First-principles data

hexagonal AuInBi (space group P6_3mc, #186) / GGA-PBEsol / atomic volume: 26 Å³/atom
monoclinic ZnPbAsSb (space group Cc, #9) / r²SCAN / atomic volume: 30 Å³/atom
rhombohedral GaAlN2 (space group R-3m, #166), at 3 GPa / PET-OMAD-S (machine-learned potential) / atomic volume: 9 Å³/atom
hexagonal NbCuSn (space group P6_3/mmc, #194) / r²SCAN / atomic volume: 17 Å³/atom
trigonal Sc3HfSn2C2 (space group P3m1, #156) / LDA / atomic volume: 17 Å³/atom
trigonal Co2Al3 (space group P-3m1, #164) / GGA-PBEsol / atomic volume: 13 Å³/atom
tetragonal YMn2Ga2C (space group P4/mmm, #123), -2% uniaxial strain along [100] / HISS / atomic volume: 15 Å³/atom
tetragonal manganese gallate (space group I-4, #82) / r²SCAN / atomic volume: 13 Å³/atom